First-principles data

rev-vdW-DF2//r2SCAN+rVV10 predicts that NbCl5 on the hydroxylated (0001) face of alpha-phase Al2O3 bearing 15.3 bridging OH nm⁻² (non-dissociative adsorption, θ = 0.73 nm⁻²) (remark: not checked against measurements; a bond of the surface opens) has a ΔE_ads (negative means binding) of -1.14 eV.
LAK + Landauer transport predicts that hcp Ru asymmetric 86° GB (8 -9 1 5)/(4 -3 -1 -15) with interstitial O (site ranked 42 of 143 by stability with a machine-learned interatomic potential (1 = most stable), 0.97 solute atoms/nm²) (remark: the same calculation in r2SCAN missed its lab check on pure metals' clean boundaries) has a solute contribution to the specific grain boundary resistance of 0.030 fΩ m², a Sharvin-corrected specific resistance of 0.852 fΩ m², a mean electron reflectance with the (8 -9 1 5) grain as the incident side of 55.4 %, a mean electron reflectance with the (4 -3 -1 -15) grain as the incident side of 61.3 % and a G/A (Landauer) of 0.6849 ×10¹⁵ S/m².
ωB97X-D3(BJ) predicts that the gas-phase reaction HfCl4 + cyclo[OSiH2OSiH2] → Hf(OSiH2OSiH2Cl)Cl3 (second reactant: a molecular model of a siloxane ring of two Si; surface modeled: silica) (remark: the new group bends back onto the metal, which a surface may not allow) has a Hf···Cl distance for the cleaved bond in the product of 2.95 Å, a MBO(Hf···Cl) for the cleaved bond in the product of 0.22, a distance between the newly bonded Hf and O atoms in the product of 1.92 Å, a Mayer bond order of the new Hf-O bond in the product of 1.04, a distance between the newly bonded Si and Cl atoms in the product of 2.09 Å and a Mayer bond order of the new Si-Cl bond in the product of 0.99.
r2SCAN ΔSCF predicts that an In atom (neighbours O at 2.06, 2.10, 2.18, 2.50 and 2.52 Å; H at 1.79 Å; nearest metal Zn at 3.16 Å; 1.79 Å from the defect) at interstitial H (charge -1; as H on metal; nearest metals In at 1.8 Å, In at 1.9 Å, Zn at 2.6 Å, Ga at 2.8 Å and In at 3.4 Å) in low-density a-InGaZnO4 model with ρ = 5.24 g·cm⁻³ (remark: not checked against measurements; a learned potential made the glass; usually not the lowest form at this charge; includes a lasting rearrangement of the glass; without the cell's charged background, about 0.2 eV higher per unit of positive charge) has a core-electron binding energy shift ΔCEBE of In 3d from the In mean in the defect-free film of 0.05 eV.